First-principles data

NaCl-type cerium monotelluride by r²SCAN+rVV10 -> colour CIELAB (L*) 56, colour CIELAB (a*) 27, colour CIELAB (b*) 24, colour CIELAB (C*) 36